Ni2Sb2Te5 in C2/m by r²SCAN+rVV10 -> formation energy -0.14 eV/atom